Simulation summary

With r2SCAN+rVV10//rev-vdW-DF2, we obtain for the reaction CH3N(CH3)CHCH* → N(CH3)2* + C2H2* on Al-terminated NiAl(100) (remark: the same calculation in rev-vdW-DF2 missed its lab check) a forward barrier Ea,fwd, referenced to the adsorbed reactant of 0.63 eV. With HSE06, we obtain for the complex formed by beryllium substituting for gallium and phosphorus substituting for nitrogen in wurtzite gallium mononitride (space group P6₃mc, no. 186) (in its lowest form at each charge) (remark: not checked against measurements) an ε(0/-1) − E_VBM at ΔV/V = -1.5% (hydrostatic) of 1.188 eV, an ε(0/-1) − E_VBM at ΔV/V = +1.5% (hydrostatic) of 1.151 eV, a CTL (0/-1) referenced to the valence band edge, -2% in-plane biaxial strain on (001) of 1.203 eV, a CTL (0/-1) referenced to the valence band edge, +2% in-plane biaxial strain on (001) of 1.029 eV, a (0/-1) charge transition level above the VBM at -1% strain under uniaxial stress along [100], most favorable defect orientation of 1.125 eV and a (0/-1) charge transition level above the VBM at +1% strain under uniaxial stress along [100], most favorable defect orientation of 1.130 eV. Calculations on the reactant complex of the gas-phase oxidative addition TaHCp2 + Cl2 → TaHCp2Cl2 (triplet) with ωB97M-V//ωB97X-D3(BJ) (remark: not checked against measurements; strong spin-orbit coupling is left out) yield a ΔH_298 with respect to the isolated reactants of -9.6 kJ/mol. Calculations on La,Nb co-doped antipolar orthorhombic Pbca HfO₂ with 6.25% La and 6.25% Nb on the cation sites (clamped to the polar phase's (001) plane at 0% biaxial strain, in its own lowest orientation, one quasi-random Hf28La2Nb2O64 cell) with LDA (remark: not checked against measurements) yield an energy referenced to the polar Pca21 film of -15.3 meV per formula unit.